Computed values

[DFT (PBE)] VTaSe₄ in #65, +1.5% uniaxial strain parallel to [001]: average DOS within approximately ±0.2 eV of the Fermi level = 0.686 states/eV per atom, spin polarization near the Fermi level = 75.03 %, max. atomic spin moment ms = 1.639 μB, strain energy per atom = 0.857 meV/atom, uniaxial stress (tension positive) = 0.941 GPa
[DFT (PBEsol)] B6N5P in Cm, +2% biaxial strain in the (010) plane (remark: doubtful): directional harmonic mean hole mass ⟨1/mh*⟩⁻¹ = 0.301 mₑ
[DFT (PBE)] ordered Sn₀.₅Si₀.₅O₂ in #109: me* = 0.27 mₑ
[revPBE+D3(BJ)] SnSe2 in P63/mmc: average DOS within approximately ±0.2 eV of the Fermi level = 0.394 states/eV per atom, total energy relative to the octahedrally coordinated 1T polytype = 203.3 meV/atom
[DFT (PBEsol)] RhCuAl4 in I422, +3.6% uniaxial strain along [001], other dimensions held: mean nearest-neighbour distance = 2.576 Å, shortest Al–X distance (X in the first shell) = 2.576 Å, maximum first-shell Al–neighbour separation r_max = 3.289 Å
[DFT (PBEsol)] ZrPtP2Cl2 in Pm (remark: doubtful: it includes the strain energy of another functional's geometry): ΔEf = -0.90 eV atom⁻¹
[DFT (PBEsol)] GeSi₂N₄ in #6, +3% uniaxial strain parallel to [010]: calculated smallest direct gap = 3.488 eV
[Stillinger-Weber (force field)] 4H-ZnS in #186, ε_biax = +0.5% in the (0001) plane: strain energy per atom = 0.296 meV/atom, mean in-plane stress σ∥ (positive = tensile) = 0.475 GPa
[DFT-LDA] Sc₅B₂N₇ in #160: directional harmonic mean hole mass ⟨1/mh*⟩⁻¹ = 4.599 mₑ
[PBE+U] Li3V2SbO6 in C2/m: max. atomic spin moment ms = 2.630 μB
[DFT-LDA] wurtzite GaN in P63mc, on the lattice of AlN: bulk modulus B0 = 301 GPa [expt.: unstrained GaN (hexagonal, P63mc): bulk modulus 188 GPa]
[PET-MAD-S 1.6+D3(BJ) (machine-learned potential)] ordered TlGaSe₁.₅Te₀.₅ in #156, +2.4% uniaxial strain parallel to [112̄0]: volume = 28.8 Å^3/atom
[r2SCAN meta-GGA] ordered Ta₀.₅Nb₀.₅O₂ in #65: average DOS within approximately ±0.2 eV of the Fermi level = 0.463 states/eV per atom
[DFT-LDA] Al₃Ta₃N₈ in #174, under 15 GPa: lattice constant a = 7.928 Å, c-axis lattice parameter = 3.190 Å, crystal density = 7.038 g/cm3, mean nearest-neighbour distance = 1.825 Å, average nearest-neighbor distance at the 4-coordinate Ta site = 1.889 Å
[DFT (PBE)] KLaTiNbO6 in F-43m (remark: doubtful: it includes the strain energy of another functional's geometry): ΔEf = -2.89 eV atom⁻¹
[r2SCAN meta-GGA] LuCuSSe in #109: volume = 20.4 Å^3/atom
[MACE-MPA-0 (machine-learned potential)] Ba₂AsNbO₆ in #123 (remark: without LO-TO splitting): ω_max(Γ) = 608 cm^-1
[r2SCAN+D3(BJ)] AlB3As4 in Imm2: crystal density = 3.697 g/cm3, mean nearest-neighbour distance = 2.002 Å, lattice constant a = 3.502 Å, cell length b = 14.79 Å, c-axis lattice parameter = 6.228 Å, average distance from the As site to the atoms in its nearest-neighbour shell = 2.005 Å
[MACE-MPA-0 (machine-learned potential)] MgCu₃O₄ in #8, under 5 GPa: volume = 11.4 Å^3/atom
[BLYP] Ba₂PbZr₃O₉ in #123, under 5 GPa (remark: doubtful): directional harmonic mean hole mass ⟨1/mh*⟩⁻¹ = 1.648 mₑ
[MACE-MPA-0+D3(BJ) (machine-learned potential)] WSe₃ in #113, ε_biax = +1.6% in the (001) plane (remark: doubtful: it relaxed to a cell whose proportions differ from the given one's by over 8%): volume = 30.3 Å^3/atom
[DFT (PBEsol)] Ru₃Ir₂Co in #12, ε_biax = +0.5% in the (100) plane: maximum first-shell Co–neighbour separation r_max = 2.673 Å, out-of-plane strain ε⊥ for the (100) orientation = -0.271 %
[DFT-LDA] BaPbZr₂O₆ in #123: ΔEf = -3.21 eV atom⁻¹
[DFT (PBEsol)] cubic BaTiO₃ in #221, ε_biax = +1.5% in the (110) plane: strain energy per atom = 6.229 meV/atom, mean in-plane stress σ∥ (positive = tensile) = 5.368 GPa
[rigid-ion Morse (force field)] ordered SrZr₀.₅Ti₀.₅O₃ in #225: volume = 13.1 Å^3/atom
[PET-OMat-S (machine-learned potential)] V₃In₂N in #213: polycrystalline shear modulus in the Voigt-Reuss-Hill approximation = 65.61 GPa, Young's modulus (Voigt–Reuss–Hill average) = 172.5 GPa, C11 = 232.8 GPa, C12 = 116.3 GPa, C44 = 71.04 GPa, ν (Hill average) = 0.315
[r2SCAN meta-GGA] Tl₂MnAlO₄ in #74: max. atomic spin moment ms = 4.460 μB
[r2SCAN meta-GGA] ZrRuN₂ in #123: ΔEf = -0.72 eV atom⁻¹
[PET-OMat-S (machine-learned potential)] CdSnO₃ in #62: volume = 12.7 Å^3/atom
[PET-OMAD-S (machine-learned potential)] In₄Ga₂NSb₅ in #156 (remark: without LO-TO splitting): ω_max(Γ) = 565 cm^-1
[HSE06@PBE] ST12 C: calculated smallest direct gap = 6.866 eV [expt.: C (diamond, Fd-3m): smallest direct gap 7.02 eV (single crystal, 295 K, type IIb, optical)]
[optB86b-vdW] Ga₃Sb₂As in #156: calculated energy gap = 0.00 eV